## rubidium copper chloride Rb2Cu2Cl5 (space group Ima2)
HSE06 results
remark: the magnetic order is undecided
net magnetization: 0.0 μB per atom